DFT results

When Na2AuAs (space group Cmcm) is calculated with r²SCAN, the formation energy per atom is -0.59 eV/atom.
When CsNbWN4 (space group R-3m) is calculated with r2SCAN+rVV10, the formation energy per atom is -0.80 eV/atom.